DFT results

At the HSE level, ilmenite-type calcium stannate (remark: or more) shows a least vertical distance from the electrons' band to the next, near its edge, in HSE06 of 3 eV.